First-principles data

crystal & space group & case & theory & remark & E_vac − E_CBM [eV] \\
\hline
Sn2Se3 & Pnma & (001) surface, 7.1 Å film & MS1 & - & 4.57 \\
InCuMgTe3(010) surface & Cm, No. 8 & 6.6 Å thick film & LDA & - & 4.25 \\
HfCaO3(10-11) surface & R-3, No. 148 & 9.1 Å thick film & r2SCAN & - & 1.20 \\
SrPo & Fm-3m & (001) surface, 6.8 Å film & PBEsol+SOC & - & 2.73 \\
Ta2NiO6(001) surface & P42/mnm, No. 136 & 4.5 Å thick film & r2SCAN & - & 7.12 \\
RbLiCd3O4 & Cm & (010) surface, 5.5 Å film & r2SCAN & - & 3.45 \\
Na3BrI2(110) surface & I4/mmm, No. 139 & 15.7 Å thick film & r2SCAN & - & 1.71 \\
ZnBe2Se3(010) surface & Cc, No. 9 & 5.6 Å thick film & LDA & - & 3.86 \\
Be3ZnO4 & I-42m & (100) surface, 8.0 Å film & r2SCAN & - & 6.10 \\
Mo3W2S9Se & - & sheet & r2SCAN & doubtful & 4.15 \\
In3ScS6(010) surface & P21/m, No. 11 & 3.8 Å thick film & HISS & - & 4.49 \\
SrS2(010) surface & C2/c, No. 15 & 9.0 Å thick film & r2SCAN+rVV10 & - & 2.88 \\
SnHfS4 & C2/c, No. 15 & sheet, thickness 1 layer & HSE06+D3 & - & 5.41 \\
Al4PAsSb2(11-20) surface & P3m1, No. 156 & 10.3 Å thick film & LDA & - & 4.13 \\
SrO2 & - & (100) film, ≈10 Å thick, O → Se substitution at the outermost O sites & r2SCAN & doubtful: the cell isn't fully relaxed & 3.63 \\
tolovkite (IrSbS) & - & (001) slab, 9.0 Å thick film & HISS & - & 4.46 \\
ScPoBr & Pmmn, No. 59 & sheet, thickness 1 layer & HSE06+D3 & - & 4.08 \\
MgPb3S4 & R-3m & (11-20) surface, 10.1 Å film & HISS & - & 3.80 \\
BiCaS2Cl(100) surface & C2/m, No. 12 & 6.6 Å thick film & PBEsol & - & 3.95 \\
ordered Ge0.2Si0.8(001) surface & I41/amd, No. 141 & H-terminated 6.8 Å slab & PBEsol & - & 3.68 \\
MgNiO3 & R-3 & (0001) surface, 13.5 Å film & rVV10 & - & 5.70 \\
Na3LiWO5 & P-1 & (110) surface, 8.7 Å film & GAM & - & 1.37 \\
YInI6 & - & sheet & HSE06 & - & 4.44 \\
Ba2MgAsSb & - & (100) film, about 10 Å thick (on the ordered crystal's own axes), with Ca for the outermost Ba & vdW-DF3-opt2 & - & 3.21 \\
HfSe3 & - & S replacing Se (3-fold site) in a sheet, substituted fraction x = 1/48 & HSE06 & - & 4.54 \\
Zn2HgO3(010) surface & Fdd2, No. 43 & 5.1 Å thick film & optB88-vdW & - & 3.42 \\
Zn2Hg2SeTe3(11-20) surface & P3m1, No. 156 & 10.9 Å thick film & PBEsol & - & 4.28 \\
Li2O(001) surface & Pnma, No. 62 & 11.7 Å thick film & EV93 & - & 1.16 \\
Cr2Sr3O8(100) surface & C2, No. 5 & 4.3 Å thick film & PBEsol & - & 2.61 \\
HfIn2Cl2Br4(001) surface & C2/m, No. 12 & 11.9 Å thick film & r2SCAN & - & 3.59 \\
ZnBeTe2(010) surface & Cm, No. 8 & 8.2 Å thick film & HSE06 & - & 3.05 \\
In3Ga3STe5 & - & sheet & HSE06 & doubtful & 3.75 \\